Ag_6 cluster on Si(100)-(2×1) with H on both dimer atoms, one apiece, most stable cluster geometry obtained, surface reaction not included by rev-vdW-DF2 (remark: the same calculation in r2SCAN+rVV10 missed its lab check; rests on an intact structure that is metastable against reacting with the surface) → energy gain per atom on clustering of isolated adatoms (positive if clustering is favourable) 0.67 eV, energy cost of splitting off one atom as an isolated adatom 1.00 eV, energy per atom relative to the bulk metal 1.10 eV, Eb/n relative to isolated gas-phase atoms (positive = bound) 1.66 eV, dissociation energy into adsorbed 4-atom and 2-atom clusters 0.90 eV, dissociation energy into adsorbed 3-atom and 3-atom clusters 1.48 eV
Ag_3 on F-terminated TiN(111), F filling every site of the next N layer, most stable cluster geometry obtained, surface reaction not included by RPBE (remark: the same calculation in r2SCAN+rVV10 missed its lab check; an idealized termination) → energy gain per atom on clustering of isolated adatoms (positive if clustering is favourable) 0.79 eV, energy cost of splitting off one atom as an isolated adatom 0.81 eV, energy per atom relative to the bulk metal 1.21 eV, Eb/n relative to isolated gas-phase atoms (positive = bound) 0.81 eV